First-principles data

CH<sub>3</sub>NCH<sub>2</sub>_ads on molybdenum (111) by detailed balance with unit sticking on RPBE//rev-vdW-DF2 (remark: the same calculation in rev-vdW-DF2 missed its lab check on binding energies) => log₁₀ of the desorption rate coefficient in s⁻¹ at 200 °C 4.0, log₁₀ of the desorption rate coefficient in s⁻¹ at 300 °C 6.3, log₁₀ of the desorption rate coefficient in s⁻¹ at 400 °C 7.9
CH<sub>3</sub>CH<sub>2</sub>CHCH<sub>2</sub>_ads on ruthenium (10-11) by detailed balance with unit sticking on rev-vdW-DF2 (remark: this method missed its lab check on binding energies) => log₁₀ of the desorption rate coefficient in s⁻¹ at 200 °C -0.7, log₁₀ of the desorption rate coefficient in s⁻¹ at 300 °C 2.5, log₁₀ of the desorption rate coefficient in s⁻¹ at 400 °C 4.8
1,3-c-C6H8 adsorbate on Rh(211), chd: 1,3-cyclohexadiene by detailed balance with unit sticking on optB88-vdW//rev-vdW-DF2 (remark: the same calculation in rev-vdW-DF2 missed its lab check on binding energies) => log₁₀ of the desorption rate coefficient in s⁻¹ at 200 °C -12.4, log₁₀ of the desorption rate coefficient in s⁻¹ at 300 °C -7.2, log₁₀ of the desorption rate coefficient in s⁻¹ at 400 °C -3.5
CH3CH(CH3)OH adsorbed on Si-terminated C54-TiSi2(111) by detailed balance with unit sticking on optB88-vdW//rev-vdW-DF2 (remark: the same calculation in rev-vdW-DF2 missed its lab check on binding energies) => log₁₀ of the desorption rate coefficient in s⁻¹ at 200 °C 10.3, log₁₀ of the desorption rate coefficient in s⁻¹ at 300 °C 11.3, log₁₀ of the desorption rate coefficient in s⁻¹ at 400 °C 11.9